[HSE06] monoclinic lanthanum monosilicate, Sr incorporated on the La sublattice (Sr_La) (7-fold site), 1 in 8: computed maximum gap around the Fermi energy = 4.401 eV, computed HOMO-LUMO energy gap ΔE_HL = 1.720 eV, net magnetic moment of the simulation cell (spin only) = 1 Bohr magnetons, largest atomic spin magnetic moment = 0.823 Bohr magnetons [experiment: La2SiO5 (P21/c): optical gap 4.94 eV (undoped, indirect-allowed Tauc plot, diffuse reflectance)]
[PBEsol] Ti4CoSn (space group P4/mcc, tetragonal): E_form = -0.22 eV per atom
[HSE06] Ti4CrGe3 (space group I4/mcm, tetragonal), (101) surface, 4.4 Å film: WF = 3.89 eV
[optB88-vdW] TaVMn2Ir2Al2 (space group P-4m2): density of states within about 0.4 eV of the Fermi energy = 0.302 states/eV per atom
[PBEsol] BaLaNO (space group R3m, rhombohedral), Sr incorporated on the La sublattice (Sr_La), 1 in 7: computed maximum gap around the Fermi energy = 0.964 eV, computed HOMO-LUMO energy gap ΔE_HL = 0.000 eV
[GAM] ZrTi3NbN5 (space group R3m, rhombohedral), neutral Nb-on-Zr antisite defect (Nb_Zr), 40-atom cell, from the pure elements (remark: doubtful: it includes the strain energy of another functional's geometry): formation energy = 0.94 eV
[r²SCAN] YCo2In (space group Pmma), (001) surface, 14.1 Å film (remark: doubtful): WF = 3.97 eV
[HISS] HfTi4Mo3Si8 (space group Pmm2, orthorhombic), As incorporated on the Si sublattice (As_Si) (site 2 of 4), 1 in 16: density of states within about 0.4 eV of the Fermi energy = 0.337 states/eV per atom